Simulation summary

Calculations on LuFe10Si2 (space group Immm) with r2SCAN meta-GGA yield a bulk elastic modulus of 143 GPa.
With r²SCAN+rVV10, we obtain for PdH2S4O14 (space group P21/c) a bulk elastic modulus of 25 GPa.
With r2SCAN meta-GGA, we obtain for ScVN2 (space group Fd-3m) a bulk elastic modulus of 240 GPa.
With r2SCAN meta-GGA, we obtain for Mg4VO5 (space group R-3m) a bulk elastic modulus of 171 GPa.